| formula | system | functional | remark | result |
|---|---|---|---|---|
| CH<sub>2</sub>* → CH* + H* on Ir(111) already carrying 5.8 × 10¹⁴ I adatoms/cm² | 1.03 nm² of surface per periodic cell | optB88-vdW//rev-vdW-DF2 | the same calculation in rev-vdW-DF2 missed its lab check on clean surfaces' barriers; an adsorbed state may be short-lived; the saddle is mainly another motion than the bond's breaking | E<sub>a</sub> from the adsorbed reactant 0.17 eV |
| reaction Ru(CH2)Cp(CO)2* → RuCp(CO)2* + CH2* on Ru(0001) | - | rev-vdW-DF2 | this method missed its lab check | E<sub>a</sub> from the adsorbed reactant 0.04 eV |
| *CH<sub>3</sub>CH(CH<sub>2</sub>)OH → *CH<sub>3</sub>C(CH<sub>2</sub>)OH + *H over Mo(110) | - | optB88-vdW//rev-vdW-DF2 | the same calculation in rev-vdW-DF2 missed its lab check | E<sub>a</sub> from the adsorbed reactant 0.37 eV |
| dissociation of cyclo[CH(SiH<sub>3</sub>)CHCHCHCH]* into cyclo[CH(SiH<sub>2</sub>)CHCHCHCH]* and H* on the Si-terminated (011) surface of MnP-type RhSi (axes b < a < c) | - | rev-vdW-DF2 | this method missed its lab check; a pose with a barely broken bond is lower; the barrier may be too low, as DFT didn't follow the whole path; it probably has a faster way to split | E<sub>a</sub> from the adsorbed reactant 0.11 eV |
| dissociation of adsorbed CHNH into adsorbed CNH and an adsorbed H atom on Ni-terminated δ-Ni<sub>2</sub>Si(100) (axes b < a < c) | - | RPBE//rev-vdW-DF2 | - | E<sub>a</sub> from the adsorbed reactant 0.92 eV |
| elementary step AlClI<sub>2</sub>* + * → AlClI* + I* on Al<sub>3</sub>Ti(110) with Al termination | - | r2SCAN+rVV10//rev-vdW-DF2 | the same calculation in rev-vdW-DF2 missed its lab check | E<sub>a</sub> from the adsorbed reactant 0.06 eV; E<sub>TS</sub> relative to the gas-phase reactant -2.33 eV |
| *CH<sub>3</sub>C(O)NC → *CH<sub>2</sub>C(O)NC + *H over Ni(111) | - | r2SCAN+rVV10//rev-vdW-DF2 | the same calculation in rev-vdW-DF2 missed its lab check | E<sub>a</sub> from the adsorbed reactant 1.29 eV |
| the reaction CH3Br* → CH3* + Br* on Si-terminated C54-TiSi2(111) | - | optB88-vdW//rev-vdW-DF2 | the same calculation in rev-vdW-DF2 missed its lab check | E<sub>a</sub> from the adsorbed reactant 0.75 eV; E<sub>TS</sub> relative to the gas-phase reactant 0.32 eV |
| CH<sub>2</sub>C* → CHC* + H* step on the Si-terminated IrSi(011) slab (axes b < a < c) | - | rev-vdW-DF2 | this method missed its lab check | E<sub>a</sub> from the adsorbed reactant 1.17 eV |
| CHNCH(ads) → HCN(ads) + CH(ads) on Si-terminated t-MoSi<sub>2</sub>(112) | - | optB88-vdW//rev-vdW-DF2 | the same calculation in rev-vdW-DF2 missed its lab check; the surface itself rearranges | E<sub>a</sub> from the adsorbed reactant 1.15 eV |
| the reaction Al(C2H5)2Cl* → Al(C2H5)Cl* + C2H5* on Al/Ir-terminated IrAl(110) | - | RPBE//rev-vdW-DF2 | - | E<sub>a</sub> from the adsorbed reactant 0.07 eV; E<sub>TS</sub> relative to the gas-phase reactant -0.70 eV |
| elementary step AlI<sub>2</sub>* → AlI* + I* at the Al/Co-terminated (110) surface of CoAl | - | optB88-vdW//rev-vdW-DF2 | the same calculation in rev-vdW-DF2 missed its lab check; a bond is so stretched that an adsorbate may be little more than its pieces | E<sub>a</sub> from the adsorbed reactant 0.17 eV |